Q: What does HSE06 give for H(i)–Be(Al) in 2H-AlN (charge -1, spin 1/2, about Cs symmetry, nucleus: N with 4 Al at 1.87 to 1.92 Å and 1 H at 2.14 Å, 2.14 Å from the atom with the most spin) (remark: this charge is never the stable one)?
A: The principal component of A(¹⁴N) with the smallest absolute value is 8.07 MHz, the nitrogen-14 hyperfine interaction tensor eigenvalue with the middle absolute value is 8.09 MHz, the principal ¹⁴N hyperfine coupling constant of largest magnitude is 16.9 MHz and the core contribution to A_iso(¹⁴N) is -2.57 MHz.